First-principles data

wurtzite AlN (space group P63mc), Be on Al's site next to C on N's site, charge +1, spin 1/2, about Cs symmetry, nucleus: Al with 4 N at 1.88 to 1.90 Å, 4.93 Å from the atom with the most spin, mean of 2 alike; HSE06 (remark: this charge is never the stable one; the isotropic part lacks core polarization); isotropic ²⁷Al hyperfine coupling a 7.19 MHz; axial ²⁷Al hyperfine coupling b (A∥ = a + 2b) 1.09 MHz
theta-alumina, N–vacancy complex (N$_{O}$–V$_{Al}$), charge -3, spin 1/2, on the Al site with 4 O at a mean 1.77 Å and the O site with 3 Al at a mean 1.83 Å, about Cs symmetry, nucleus: Al with 4 O at 1.75 to 1.78 Å, 4.25 Å from the atom with the most spin; DD-PBE0 on HSE06 geometries (remark: the isotropic part lacks core polarization); isotropic ²⁷Al hyperfine coupling a 5.58 MHz; axial ²⁷Al hyperfine coupling b (A∥ = a + 2b) 0.71 MHz